DFT results

With r2SCAN ΔSCF, we obtain for a tungsten divacancy (v_W–v_W) in 2H-tungsten diselenide (2H polytype, at the measured lattice, charge 0, atom: Se with 2 W at 2.47 to 2.54 Å, 2.5 Å from the defect) (remark: such values missed their lab check, which had only other elements) a Se 3d core-electron binding energy shift (ΔCEBE) relative to the pristine lattice of -1.05 eV, an initial-state component of the selenium 3d XPS chemical shift, referenced to the defect-free host of -0.78 eV and a final-state term of the Se 3d CLS (referenced to the defect-free bulk) of -0.27 eV.
With HSE06 ΔSCF on r2SCAN geometries, we obtain for the selenium–nitrogen complex (Se_Si–N_i) in diamond cubic silicon (Fd-3m, No. 227) (charge +1, atom: Se with 4 Si at 2.41 to 3.08 Å, part of the defect) (remark: such values missed their lab check, which had only other elements; one k-point can split like atoms by about 0.3 eV; less sure, as charge may have moved towards the hole) a Se 3d XPS chemical shift vs. Se on the Si site (q = 0) of 0.48 eV.
With HSE06 ΔSCF on r2SCAN geometries, we obtain for silicon-site selenium in zinc blende Si0.5Ge0.5 (F-43m, No. 216) (an ordered alloy, charge +2, atom: Se with 4 Ge at 2.58 to 2.59 Å, part of the defect) (remark: such values missed their lab check, which had only other elements; one k-point can split like atoms by about 0.3 eV; less sure, as charge may have moved towards the hole) a Se 3d XPS chemical shift vs. Se on the Si site (q = 0) of 1.29 eV.
With PBEsol ΔSCF on r2SCAN geometries, we obtain for oxygen-site selenium in InGaZnO4 (IGZO) (P2/m, No. 10) (Ga and Zn ordered in rows, charge +4, on the O site with 1 Ga at 1.94 Å and 3 In at 2.21 to 2.23 Å, atom: Se with 2 O at 1.78 to 1.85 Å, 3 In at 2.52 to 3.09 Å, 1 Ga at 2.77 Å and 1 Zn at 2.83 Å, part of the defect) (remark: such values missed their lab check, which had only other elements) a Se 3d XPS chemical shift vs. Se on the O site (q = 0) of 4.27 eV.
With PBEsol ΔSCF on HSE06+D3(BJ) geometries, we obtain for a Se atom (bonded to 3 W at 2.49 to 2.54 Å; 3.1 Å from the defect's centre; 1.7 Å into the monolayer WSe2 from the interface) at a Se vacancy (charge 0; 1.6 Å into the monolayer WSe2 from the interface) in a stack of a-HfO2 on monolayer WSe2 (remark: atoms' shifts narrowly missed their lab check; one small model of the interface) a core-level Se 3d binding-energy shift (relative to the mean line inside the monolayer WSe2 without the defect) of -0.04 eV, an initial-state part of the Se 3d shift (relative to the mean line inside the monolayer WSe2 without the defect) of 0.00 eV and a final-state (screening) part of the Se 3d shift (relative to the mean line inside the monolayer WSe2 without the defect) of -0.04 eV.